Computed values

Calculations on rubidium nickel fluoride in Pm$\bar{3}$m (fixed KNiF$_{3}$ cell) with DFT (r2SCAN) yield a mean nearest-neighbour distance of 2.162 Å and a ⟨d⟩ from the Rb site to its 12 NNs of 2.824 Å.